chalcopyrite ZnSiAs₂, manganese substituting for silicon, site fraction 1/10 | DFT (PBEsol) | M_tot per cell 3 μB | maximum spin magnetic moment on a single atom 3.072 μB
Sr3Sc4O9 [R3], Y substituting for Sr (site 3 of 3), 1 in 6 | r2SCAN+D3(BJ)-ATM | M_tot per cell 1 μB | maximum spin magnetic moment on a single atom 0.065 μB
Al₃Ga₄P₃Sb₄ [No. 160], silicon substituting for phosphorus (site 3 of 3), doped with 16.7% silicon | DFT (LDA) (remark: doubtful) | M_tot per cell 0.000 μB | maximum spin magnetic moment on a single atom 0.000 μB
beta′-MoO₃ [No. 14], indium substituting for molybdenum (site 1 of 2), site fraction 1/8 | PBEsol+SOC (remark: doubtful) | M_tot per cell 2.999 μB
GaSnCsF₆ [No. 1], neutral gallium self-interstitial, 27 atoms per supercell | DFT (LDA) | M_tot per cell 1 μB | maximum spin magnetic moment on a single atom 0.165 μB
Bi2O2Se [I4/mmm], Fe substituting for Bi, 1 in 10 | DFT (PBEsol) | M_tot per cell 5 μB | maximum spin magnetic moment on a single atom 3.633 μB
ordered In₀.₆Al₀.₄P [No. 8], lead substituting for aluminum (site 1 of 2), site fraction 1/6 | DFT (r2SCAN) (remark: doubtful) | M_tot per cell 0.250 μB | maximum spin magnetic moment on a single atom 0.029 μB
NbLiO₃ [No. 6], fluorine substituting for oxygen (2-fold site), site fraction 1/18 | hybrid DFT (HSE06) (remark: doubtful) | M_tot per cell 0.000 μB | maximum spin magnetic moment on a single atom 0.093 μB
MnMgRb₂F₆ [No. 123], neutral manganese self-interstitial, 30 atoms per supercell | MGGAC (remark: not the ground state) | M_tot per cell 18.01 μB | maximum spin magnetic moment on a single atom 4.636 μB
CoTlB₂O₆ [No. 148], manganese substituting for cobalt, site fraction 1/4 | LDA+U (remark: doubtful: the cells may be in different spin or electronic states, so their differences needn't come from the stated change) | M_tot per cell 14 μB | maximum spin magnetic moment on a single atom 3.027 μB
AlSe [No. 186], bromine substituting for selenium (site 4 of 4), site fraction 1/24 | PBEsol+D3(BJ) (remark: doubtful) | M_tot per cell 0.374 μB | maximum spin magnetic moment on a single atom 0.015 μB
NiAl2O4 [I41/amd], Rh substituting for Ni, 1 in 4 | hybrid DFT (HSE06) (remark: doubtful: the run may have ended in a false, metastable or unconverged electronic or spin state) | M_tot per cell 7 μB | maximum spin magnetic moment on a single atom 1.776 μB
CaHe2ZrF6 [Fm-3m], neutral Zr vacancy, 40-atom cell | PBEsol+SOC | M_tot per cell 3.999 μB | maximum absolute m_orb over all atomic sites 0.049 μB
SnMnY₂O₆ [No. 146], lead substituting for yttrium (site 2 of 2), site fraction 1/8 | DFT (LDA) | M_tot per cell 19 μB | maximum spin magnetic moment on a single atom 4.623 μB
Ga₄InP₄Sb [No. 44], neutral gallium-on-phosphorus antisite (next to 4 Ga), 30 atoms per supercell | DFT (PBEsol) (remark: doubtful) | M_tot per cell 0.254 μB | maximum spin magnetic moment on a single atom 0.023 μB
pyrite-type PbO₂, magnesium substituting for lead, doped with 25% magnesium | TPSS | M_tot per cell 2.016 μB | maximum spin magnetic moment on a single atom 0.283 μB
PtN2 [Pa-3], Ni substituting for N, 1 in 16 | rVV10 | M_tot per cell 1 μB | maximum spin magnetic moment on a single atom 0.470 μB
Na2TiGeO5 [P4/nmm], neutral Ti vacancy, 36-atom cell | mTASK | M_tot per cell 4 μB
V₄CaO₁₀ [No. 6], hafnium substituting for vanadium (site 2 of 4), site fraction 1/8 | HISS | M_tot per cell 1 μB | maximum spin magnetic moment on a single atom 0.781 μB
InPd [No. 221], titanium substituting for indium, doped with 25% titanium | DFT (PBEsol) (remark: doubtful) | M_tot per cell 1.06 μB | maximum spin magnetic moment on a single atom 0.761 μB
KNaGdTaO5 [P4/nmm], F substituting for O (4-fold site), 1 in 20 | DFT (r2SCAN) | M_tot per cell 27 μB | maximum spin magnetic moment on a single atom 6.888 μB
Al₂Ru [No. 70], manganese substituting for ruthenium, doped with 25% manganese | AM05 (remark: doubtful: the moment doesn't fit the electron count, so bands are partly filled on this k-mesh) | M_tot per cell 0.825 μB | maximum spin magnetic moment on a single atom 0.879 μB
TaCs₂OCl₅ [No. 107], neutral vacancy on the oxygen sublattice, 36 atoms per supercell | hybrid DFT (HSE06) (remark: doubtful) | M_tot per cell 2 μB
BeK₄P₂ [No. 166], germanium substituting for phosphorus, site fraction 1/14 | EV93 | M_tot per cell 1 μB | maximum spin magnetic moment on a single atom 0.236 μB
AlTi₄N₃ [No. 194], iron substituting for titanium (6-fold site), doped with 12.5% iron | PBEsol+SOC (remark: doubtful: the moment doesn't fit the electron count, so bands are partly filled on this k-mesh) | M_tot per cell 3.643 μB | maximum spin magnetic moment on a single atom 3.219 μB | maximum absolute m_orb over all atomic sites 0.050 μB
α-Cu3V2O8 [P-1], Ir substituting for V, 1 in 4 | optPBE-vdW (remark: doubtful: the moment doesn't fit the electron count, so bands are partly filled on this k-mesh) | M_tot per cell 1.625 μB | maximum spin magnetic moment on a single atom 0.509 μB
CuMn₂As₂O₈ [No. 2], neutral vacancy on the oxygen sublattice (site 2 of 4), 26 atoms per supercell | DFT (r2SCAN) (remark: doubtful: the moment doesn't fit the electron count, so bands are partly filled on this k-mesh) | M_tot per cell 21.06 μB | maximum spin magnetic moment on a single atom 4.302 μB
TiCrAgS₄ [No. 10], neutral chromium-on-titanium antisite, 28 atoms per supercell | DFT (r2SCAN) | M_tot per cell 14.02 μB | maximum spin magnetic moment on a single atom 2.810 μB
Ge₂N₂O [No. 8], cadmium substituting for germanium, site fraction 1/12 | DFT (r2SCAN) | M_tot per cell 2 μB | maximum spin magnetic moment on a single atom 0.657 μB
Ta₂ScLuO₈ [No. 3], neutral vacancy on the tantalum sublattice (site 1 of 2), 24 atoms per supercell | WC | M_tot per cell 1 μB | maximum spin magnetic moment on a single atom 0.153 μB
ordered Sc₀.₅Al₀.₅N [No. 25], neutral vacancy on the nitrogen sublattice (site 6 of 6), 48 atoms per supercell | DFT (r2SCAN) (remark: doubtful) | M_tot per cell 0.260 μB | maximum spin magnetic moment on a single atom 0.022 μB
AlCaB₃O₇ [No. 67], neutral vacancy on the aluminum sublattice, 48 atoms per supercell | DFT (r2SCAN) | M_tot per cell 3 μB | maximum spin magnetic moment on a single atom 0.590 μB